Calculated properties

With r2SCAN-D4/SMD//B3LYP-D4, we obtain for the combined attack of HF(aq) and H<sub>3</sub>O⁺(aq) that cleaves the Si–N bond in silicon nitride modeled as the cluster Si(NH<sub>2</sub>)(OH)<sub>2</sub>-NH<sub>2</sub> (3 additional explicit water molecules, 1 M preassociated etchant, associative pathway) (remark: this method missed its lab check) a Gibbs energy of the third intermediate relative to the separated reactants (adduct, 25 °C) of -103.0 kJ/mol, a Gibbs energy of the fourth transition state relative to the separated reactants (Si-O breaks, 25 °C) of -89.6 kJ/mol, a Gibbs energy of the fourth intermediate relative to the separated reactants (adduct, 25 °C) of -117.6 kJ/mol, a Gibbs energy of the fifth transition state relative to the separated reactants (Si-N breaks and H transfer, 25 °C) of -67.1 kJ/mol and a Gibbs energy of the product complex relative to the separated reactants (25 °C) of -155.6 kJ/mol.
With PBE0-D3(BJ)/SMD//B3LYP-D4, we obtain for the aqueous cleavage of the Si-N bond of SiH2(NH2)-NHSiH3 (a cluster model of hydrogen-rich nitride or polysilazane) by F⁻ (with 3 extra explicit water molecules and 1 M etchant, via an associative route) (remark: this method missed its lab check) a Gibbs energy of the third intermediate relative to the separated reactants (adduct, 25 °C) of 32.5 kJ/mol, a Gibbs energy of the fourth transition state relative to the separated reactants (H transfer, 25 °C) of 47.7 kJ/mol, a Gibbs energy of the fourth intermediate relative to the separated reactants (adduct, 25 °C) of 43.1 kJ/mol, a Gibbs energy of the fifth transition state relative to the separated reactants (Si-N breaks, 25 °C) of 45.6 kJ/mol and a Gibbs energy of the product complex relative to the separated reactants (25 °C) of -0.9 kJ/mol.
With LC-ωPBE-D3(BJ)/SMD//B3LYP-D4, we obtain for the aqueous-phase reaction of HF<sub>2</sub>⁻ with SiH<sub>2</sub>(OH)-SiF<sub>3</sub> (Si cluster model) that breaks the Si-Si bond (with 3 extra explicit water molecules and 1 M etchant, via an associative route) (remark: this method missed its lab check) a Gibbs energy of the third intermediate relative to the separated reactants (with the bond broken and a new group on the center, 25 °C) of 28.6 kJ/mol and a Gibbs energy of the product complex relative to the separated reactants (25 °C) of -99.4 kJ/mol.
Calculations on the aqueous cleavage of the Si-N bond of Si(NH2)2(OH)-N(SiH3)2 (a cluster model of silicon nitride) by HF (3 further explicit waters, etchant at 1 mol/L, associative path) with PBE0-D3(BJ)/SMD//B3LYP-D4 (remark: this method missed its lab check) yield a Gibbs energy of the third intermediate relative to the separated reactants (adduct, 25 °C) of -57.1 kJ/mol, a Gibbs energy of the fourth intermediate relative to the separated reactants (adduct, 25 °C) of 8.2 kJ/mol, a Gibbs energy of the fifth transition state relative to the separated reactants (H transfer, 25 °C) of 11.4 kJ/mol, a Gibbs energy of the fifth intermediate relative to the separated reactants (adduct, 25 °C) of 6.9 kJ/mol, a Gibbs energy of the sixth transition state relative to the separated reactants (Si-N breaks, 25 °C) of 12.2 kJ/mol and a Gibbs energy of the product complex relative to the separated reactants (25 °C) of -62.3 kJ/mol.
Calculations on Si-N bond breaking by H2O, with assistance from H<sub>3</sub>PO<sub>4</sub>, in the water-solvated Si(NH<sub>2</sub>)<sub>3</sub>-N(CH<sub>3</sub>)<sub>2</sub> cluster model of SiCN (with 3 extra explicit water molecules and 1 M etchant, via an associative route) with LC-ωPBE-D3(BJ)/SMD//B3LYP-D4 (remark: this method missed its lab check) yield a Gibbs energy of the third intermediate relative to the separated reactants (adduct, 25 °C) of -110.9 kJ/mol, a Gibbs energy of the fourth transition state relative to the separated reactants (Si-O breaks, 25 °C) of -51.5 kJ/mol, a Gibbs energy of the fourth intermediate relative to the separated reactants (adduct, 25 °C) of -95.4 kJ/mol, a Gibbs energy of the fifth transition state relative to the separated reactants (H transfer, 25 °C) of -87.6 kJ/mol, a Gibbs energy of the fifth intermediate relative to the separated reactants (adduct, 25 °C) of -93.9 kJ/mol and a Gibbs energy of the sixth transition state relative to the separated reactants (Si-N breaks, 25 °C) of -57.1 kJ/mol.
Calculations on the aqueous cleavage of the Si-O bond of SiF3-OAs(OH)2 (a cluster model of arsenic-doped oxide) by F⁻ (with 3 extra explicit water molecules and 1 M etchant, via an associative route) with ωB97M-V/C-PCM//B3LYP-D4 (remark: this method missed its lab check) yield a Gibbs energy of the third intermediate relative to the separated reactants (adduct, 25 °C) of -20.7 kJ/mol, a Gibbs energy of the fourth transition state relative to the separated reactants (Si-O breaks, 25 °C) of -21.9 kJ/mol and a Gibbs energy of the product complex relative to the separated reactants (25 °C) of -37.2 kJ/mol.
With LC-ωPBE-D3(BJ)/SMD//B3LYP-D4, we obtain for Si–N bond cleavage by H2O, aided by H<sub>2</sub>PO<sub>4</sub>⁻(aq), in the Si(NH<sub>2</sub>)<sub>2</sub>(OH)-NHSiH<sub>3</sub> cluster model of silicon nitride (with 3 extra explicit water molecules and 1 M etchant, via an associative route) (remark: this method missed its lab check) a Gibbs energy of the third intermediate relative to the separated reactants (adduct, 25 °C) of -25.5 kJ/mol, a Gibbs energy of the fourth intermediate relative to the separated reactants (adduct, 25 °C) of -48.1 kJ/mol, a Gibbs energy of the fifth transition state relative to the separated reactants (Si-O breaks, 25 °C) of 3.5 kJ/mol, a Gibbs energy of the fifth intermediate relative to the separated reactants (adduct, 25 °C) of -39.5 kJ/mol, a Gibbs energy of the sixth transition state relative to the separated reactants (H transfer, 25 °C) of -11.3 kJ/mol and a Gibbs energy of the sixth intermediate relative to the separated reactants (adduct, 25 °C) of -12.7 kJ/mol.
With ωB97M-V/SMD//B3LYP-D4, we obtain for the aqueous hydrolysis of the Si-N bond of SiF<sub>3</sub>-NHSiH<sub>3</sub> (Si3N4 cluster model) assisted by F⁻ (with 3 extra explicit water molecules and 1 M etchant, via an associative route) (remark: this method missed its lab check) a Gibbs energy of the third intermediate relative to the separated reactants (adduct, 25 °C) of -57.9 kJ/mol, a Gibbs energy of the fourth transition state relative to the separated reactants (Si-F breaks, 25 °C) of 14.8 kJ/mol, a Gibbs energy of the fourth intermediate relative to the separated reactants (adduct, 25 °C) of -18.7 kJ/mol, a Gibbs energy of the fifth transition state relative to the separated reactants (Si-O forms, 25 °C) of 0.5 kJ/mol, a Gibbs energy of the fifth intermediate relative to the separated reactants (adduct, 25 °C) of -24.4 kJ/mol and a Gibbs energy of the sixth transition state relative to the separated reactants (Si-N breaks and H transfer, 25 °C) of -13.5 kJ/mol.
With PBE0-D3(BJ)/SMD//B3LYP-D4, we obtain for the aqueous cleavage of the Si-O bond of Si(NH2)2(OH)-OSiH3 (a cluster model of silicon oxynitride) by HF with H3O⁺ (3 further explicit waters, etchant at 1 mol/L, its parts already together, associative path) (remark: this method missed its lab check) a Gibbs energy of the third intermediate relative to the separated reactants (adduct, 25 °C) of -101.1 kJ/mol, a Gibbs energy of the fourth intermediate relative to the separated reactants (adduct, 25 °C) of -75.5 kJ/mol, a Gibbs energy of the fifth intermediate relative to the separated reactants (adduct, 25 °C) of -77.3 kJ/mol, a Gibbs energy of the sixth transition state relative to the separated reactants (Si-O breaks, 25 °C) of -64.3 kJ/mol and a Gibbs energy of the product complex relative to the separated reactants (25 °C) of -97.9 kJ/mol.
Calculations on Ti–O bond cleavage in Ti(OH)<sub>3</sub>-OTi(OH)<sub>3</sub> (a cluster model of TiO<sub>2</sub>) by H<sub>2</sub>PO<sub>4</sub>⁻ in aqueous solution (pathway with the entering group first bound to the metal, at 1 M etchant with 3 more explicit waters) with ωB97M-V/C-PCM//B3LYP-D4 (remark: this method missed its lab check; includes the metal's uptake of water; the metal may hold too few waters; forms with a further bridge, which can be much lower, were left out) yield a Gibbs energy of the third intermediate relative to the separated reactants (with the bond whole and a new group other than water on the metal, 25 °C) of -31.0 kJ/mol, a Gibbs energy of the fourth transition state relative to the separated reactants (Ti-O breaks, 25 °C) of -0.1 kJ/mol, a Gibbs energy of the fourth intermediate relative to the separated reactants (with the bond whole and a new group other than water on the metal, 25 °C) of -4.7 kJ/mol, a Gibbs energy of the fifth transition state relative to the separated reactants (Ti-O breaks, 25 °C) of -1.2 kJ/mol and a Gibbs energy of the product complex relative to the separated reactants (25 °C) of -1.4 kJ/mol.
With LC-ωPBE-D3(BJ)/SMD//B3LYP-D4, we obtain for the aqueous cleavage of the Si-N bond of SiH2(NH2)-NHSiH3 (a cluster model of hydrogen-rich nitride or polysilazane) by water (helped by H3PO4) (3 further explicit waters, etchant at 1 mol/L, associative path) (remark: this method missed its lab check) a Gibbs energy of the third intermediate relative to the separated reactants (adduct, 25 °C) of -31.4 kJ/mol, a Gibbs energy of the fourth intermediate relative to the separated reactants (adduct, 25 °C) of -34.5 kJ/mol, a Gibbs energy of the fifth transition state relative to the separated reactants (Si-O breaks, 25 °C) of -14.6 kJ/mol, a Gibbs energy of the fifth intermediate relative to the separated reactants (adduct, 25 °C) of -42.9 kJ/mol and a Gibbs energy of the product complex relative to the separated reactants (25 °C) of -46.5 kJ/mol.
With r2SCAN-D4/SMD//B3LYP-D4, we obtain for the aqueous cleavage of the Si-N bond of Si(OH)F2-NHSiH3 (a cluster model of silicon nitride) by F⁻ (3 further explicit waters, etchant at 1 mol/L, associative path) (remark: this method missed its lab check) a Gibbs energy of the third intermediate relative to the separated reactants (adduct, 25 °C) of -13.6 kJ/mol, a Gibbs energy of the fourth transition state relative to the separated reactants (Si-N breaks, 25 °C) of -2.1 kJ/mol and a Gibbs energy of the product complex relative to the separated reactants (25 °C) of -38.3 kJ/mol.
Calculations on the aqueous cleavage of the Si-O bond of SiF-O at a corner of the cage Si4O6, whose other corners bear H (a cluster model of SiO2) by acid hydrolysis with H3O⁺ (with 3 extra explicit water molecules and 1 M etchant, via an associative route) with PBE0-D3(BJ)/SMD//B3LYP-D4 (remark: this method missed its lab check; probably too high, as the hydronium must stay beside the bond) yield a Gibbs energy of the third intermediate relative to the separated reactants (adduct, 25 °C) of 57.3 kJ/mol, a Gibbs energy of the fourth transition state relative to the separated reactants (Si-O breaks, 25 °C) of 60.2 kJ/mol and a Gibbs energy of the product complex relative to the separated reactants (25 °C) of -38.4 kJ/mol.
With r2SCAN-D4/SMD//B3LYP-D4, we obtain for the rupture of the Si–N linkage upon NH<sub>2</sub>O⁻ attack on Si(NH<sub>2</sub>)<sub>2</sub>F–NHSiH<sub>3</sub> (a molecular model of silicon nitride) in aqueous media (with 3 extra explicit water molecules and 1 M etchant, via an associative route) (remark: this method missed its lab check) a Gibbs energy of the third intermediate relative to the separated reactants (adduct, 25 °C) of 2.0 kJ/mol, a Gibbs energy of the fourth transition state relative to the separated reactants (H transfer, 25 °C) of 20.7 kJ/mol, a Gibbs energy of the fourth intermediate relative to the separated reactants (adduct, 25 °C) of 26.9 kJ/mol and a Gibbs energy of the product complex relative to the separated reactants (25 °C) of -36.8 kJ/mol.
Calculations on aqueous-phase scission of the silicon–oxygen bond in Si(OSiH<sub>3</sub>)(OH)<sub>2</sub>-OSiH<sub>3</sub> (a molecular model for SiO<sub>2</sub>) by NH<sub>3</sub> (with 3 extra explicit water molecules and 1 M etchant, via an associative route) with ωB97M-V/SMD//B3LYP-D4 (remark: this method missed its lab check) yield a Gibbs energy of the third intermediate relative to the separated reactants (adduct, 25 °C) of 98.5 kJ/mol, a Gibbs energy of the fourth transition state relative to the separated reactants (Si-O breaks, 25 °C) of 107.2 kJ/mol and a Gibbs energy of the product complex relative to the separated reactants (25 °C) of 56.1 kJ/mol.
Calculations on the combined attack of HF and H<sub>3</sub>O⁺ on a Si(OSiH<sub>3</sub>)(OH)<sub>2</sub>-OSiH<sub>3</sub> cluster representing SiO<sub>2</sub> with Si–O bond rupture in aqueous medium (3 additional explicit water molecules, 1 M preassociated etchant, associative pathway) with ωB97M-V/SMD//B3LYP-D4 (remark: this method missed its lab check) yield a Gibbs energy of the third intermediate relative to the separated reactants (adduct, 25 °C) of 34.9 kJ/mol, a Gibbs energy of the fourth transition state relative to the separated reactants (Si-O breaks, 25 °C) of 40.6 kJ/mol and a Gibbs energy of the product complex relative to the separated reactants (25 °C) of 19.6 kJ/mol.
With ωB97M-V/C-PCM//B3LYP-D4, we obtain for aqueous-phase scission of the silicon–oxygen bond in Si(OH)<sub>2</sub>F-OSiH<sub>3</sub> (a molecular model for SiO<sub>2</sub>) by NH<sub>3</sub> (with 3 extra explicit water molecules and 1 M etchant, via an associative route) (remark: this method missed its lab check) a Gibbs energy of the third intermediate relative to the separated reactants (adduct, 25 °C) of 81.7 kJ/mol, a Gibbs energy of the fourth transition state relative to the separated reactants (Si-O breaks, 25 °C) of 88.7 kJ/mol and a Gibbs energy of the product complex relative to the separated reactants (25 °C) of 33.4 kJ/mol.
With r2SCAN-D4/SMD//B3LYP-D4, we obtain for the aqueous cleavage of the Hf-O bond of Hf(OH)3-OHf(OH)3 (a cluster model of HfO2) by HF2⁻ (no further explicit waters, etchant at 1 mol/L, a path on which the metal first binds the new group) (remark: this method missed its lab check; a structure keeps a stray imaginary mode; includes the metal's uptake of water; the metal may hold too few waters; with so few waters the separated reactants lie too high, so the etchant seems too reactive; forms with a further bridge, which can be much lower, were left out) a Gibbs energy of the third intermediate relative to the separated reactants (with the bond whole and a new group other than water on the metal, 25 °C) of -114.3 kJ/mol.
With LC-ωPBE-D3(BJ)/SMD//B3LYP-D4, we obtain for the aqueous reaction Si(NHSiH<sub>3</sub>)<sub>2</sub>(OH)-NHSiH<sub>3</sub> + HF + H<sub>3</sub>PO<sub>4</sub> (Si–N cleavage, silicon nitride cluster model) (3 additional explicit water molecules, 1 M preassociated etchant, associative pathway) (remark: this method missed its lab check) a Gibbs energy of the third intermediate relative to the separated reactants (adduct, 25 °C) of -39.9 kJ/mol, a Gibbs energy of the fourth intermediate relative to the separated reactants (adduct, 25 °C) of -24.4 kJ/mol, a Gibbs energy of the fourth transition state relative to the separated reactants (Si-O breaks, 25 °C) of 25.5 kJ/mol, a Gibbs energy of the fifth intermediate relative to the separated reactants (adduct, 25 °C) of -9.8 kJ/mol, a Gibbs energy of the sixth intermediate relative to the separated reactants (adduct, 25 °C) of -12.7 kJ/mol and a Gibbs energy of the fifth transition state relative to the separated reactants (Si-N breaks, 25 °C) of 5.8 kJ/mol.
With PBE0-D3(BJ)/SMD//B3LYP-D4, we obtain for the solution-phase oxidation by HO<sub>2</sub>⁻ of the Ge–Si linkage in Ge(SiH<sub>3</sub>)(OH)<sub>2</sub>–SiH<sub>3</sub> (a cluster mimicking SiGe, with water as solvent) (2 additional explicit water molecules, 1 M etchant, stepwise oxidation) (remark: this method missed its lab check) a Gibbs energy of the third intermediate relative to the separated reactants (with the bond broken and nothing in its place, 25 °C) of -0.5 kJ/mol, a Gibbs energy of the fourth transition state relative to the separated reactants (Ge-O forms and O-O breaks, 25 °C) of 27.3 kJ/mol and a Gibbs energy of the product complex relative to the separated reactants (25 °C) of -442.3 kJ/mol.
With PBE0-D3(BJ)/SMD//B3LYP-D4, we obtain for the aqueous cleavage of the Si-N bond of Si(NH2)2(OH)-N(SiH3)2 (a cluster model of silicon nitride) by water (helped by H3PO4) (3 further explicit waters, etchant at 1 mol/L, associative path) (remark: this method missed its lab check) a Gibbs energy of the third intermediate relative to the separated reactants (adduct, 25 °C) of -49.4 kJ/mol, a Gibbs energy of the fourth intermediate relative to the separated reactants (adduct, 25 °C) of -56.8 kJ/mol, a Gibbs energy of the fifth transition state relative to the separated reactants (Si-O breaks, 25 °C) of -16.8 kJ/mol, a Gibbs energy of the fifth intermediate relative to the separated reactants (adduct, 25 °C) of -51.6 kJ/mol, a Gibbs energy of the sixth transition state relative to the separated reactants (Si-O forms, 25 °C) of -10.5 kJ/mol and a Gibbs energy of the sixth intermediate relative to the separated reactants (adduct, 25 °C) of -23.2 kJ/mol.
Calculations on the aqueous hydrolysis of the Si-O bond of Si(NHSiH<sub>3</sub>)(OSiH<sub>3</sub>)(OH)-OSiH<sub>3</sub> (SiON cluster model) assisted by H<sub>3</sub>PO<sub>4</sub> (with 3 extra explicit water molecules and 1 M etchant, via an associative route) with ωB97M-V/C-PCM//B3LYP-D4 (remark: this method missed its lab check) yield a Gibbs energy of the third intermediate relative to the separated reactants (adduct, 25 °C) of 90.2 kJ/mol, a Gibbs energy of the fourth transition state relative to the separated reactants (Si-O breaks, 25 °C) of 86.8 kJ/mol and a Gibbs energy of the product complex relative to the separated reactants (25 °C) of 45.7 kJ/mol.
Calculations on the rupture of the Si–N linkage upon H<sub>2</sub>F<sub>3</sub>⁻ attack on Si(NH<sub>2</sub>)<sub>2</sub>F–NHSiH<sub>3</sub> (a molecular model of silicon nitride) in aqueous media (with 3 extra explicit water molecules and 1 M etchant, via an associative route) with PBE0-D3(BJ)/SMD//B3LYP-D4 (remark: this method missed its lab check) yield a Gibbs energy of the third intermediate relative to the separated reactants (adduct, 25 °C) of -40.1 kJ/mol, a Gibbs energy of the fourth transition state relative to the separated reactants (2 H transfers, 25 °C) of -31.4 kJ/mol, a Gibbs energy of the fourth intermediate relative to the separated reactants (adduct, 25 °C) of -52.3 kJ/mol, a Gibbs energy of the fifth transition state relative to the separated reactants (2 H transfers, 25 °C) of -32.6 kJ/mol, a Gibbs energy of the fifth intermediate relative to the separated reactants (adduct, 25 °C) of -71.3 kJ/mol and a Gibbs energy of the sixth transition state relative to the separated reactants (Si-N breaks, 25 °C) of -28.5 kJ/mol.
Calculations on the rupture of the Si–N linkage upon NH<sub>2</sub>O⁻ attack on Si(NHSiH<sub>3</sub>)<sub>3</sub>–NH<sub>2</sub> (a molecular model of silicon nitride) in aqueous media (with 3 extra explicit water molecules and 1 M etchant, via an associative route) with ωB97M-V/C-PCM//B3LYP-D4 (remark: this method missed its lab check) yield a Gibbs energy of the third intermediate relative to the separated reactants (adduct, 25 °C) of 38.6 kJ/mol, a Gibbs energy of the fourth transition state relative to the separated reactants (Si-N breaks, 25 °C) of 35.0 kJ/mol and a Gibbs energy of the product complex relative to the separated reactants (25 °C) of -36.3 kJ/mol.